## post-reaction complex of the abstraction InF3 + GeH3 → InF2 + GeH3F in the gas phase, doublet state
ωB97X-D3(BJ) results
entropy with respect to the infinitely separated reactants (298 K, 1 bar): -131.6 J/(mol K)
Hirshfeld charge of the first reactant fragment: -0.33 e
sum of atomic spin populations over the first reactant: 0.99

## reactant complex of the gas-phase oxidative addition Rh(hfac)(CO) + SiH2Cl2 → RhH(SiHCl2)(hfac)(CO), singlet; hfac: hexafluoroacetylacetonate
ωB97X-D3(BJ) results
entropy with respect to the infinitely separated reactants (298 K, 1 bar): -179.0 J/(mol K)
Rh···Cl separation in the additional bonding contact between the reactants: 2.29 Å
Mayer bond index of the additional Rh–Cl bond joining the two reactants: 0.90
Hirshfeld charge of the first reactant fragment: 0.21 e